Calculated properties

| formula | symmetry | theory | remark | result |
|---|---|---|---|---|
| brucite-type Ni(OH)₂ | - | hybrid DFT (HSE06) | - | net magnetic moment μ 0.0 μB/atom |
| KNiFeF₆ (potassium nickel iron fluoride) | P4₂/mmc | DFT-PBE | - | max. atomic moment 3.79 μ_B; magnetization 0.00 T |
| U₂NiSi₃ (uranium nickel silicide) | Fmmm | DFT (r2SCAN) | the magnetic order is undecided | net magnetic moment μ 0.4 μB/atom |
| TiRuO4 | P-421m | r²SCAN+U | - | V/N 11 Å^3/atom |
| LiScTe₂ (lithium scandium telluride) | R3̄m | r²SCAN+rVV10 | - | net magnetic moment μ 0.0 μB/atom |
| GdCu₆O₈I | Fm3̄m | DFT (r2SCAN) | - | interstitial lithium storage capacity 33 mAh/g; mean potential for lithium intercalation 2.64 V |
| K₂NiFeO₄ (potassium nickel iron oxide) | I4̄ | r²SCAN+rVV10 | - | net magnetic moment μ 0.2 μB/atom |
| SnAsTe | P3̄m1 | r²SCAN+rVV10 | - | density ρ 6.58 g/cc; energy above the convex hull of competing phases 124 meV/atom; cohesive energy (E_coh) 3.07 eV per atom; DOS(E_F) 0.10 per eV per atom |